Calculated properties

DFT-r2SCAN gives orthorhombic AlMoGe (Cmcm) an E_form of -0.13 eV per atom.

DFT-r2SCAN predicts that a (301)-oriented tetragonal GaKSe₂ surface (I4/mcm) has a surface formation energy of 0.29 J/m^2.